ordered Sn0.25Ge0.75 [R3m] by revTPSS → density of states within about 0.2 eV of the Fermi level 0.052 states/eV per atom
VLiI3 [P63/mmc] by B3LYP (remark: not the ground state) → largest spin moment on one atom 2.818 μB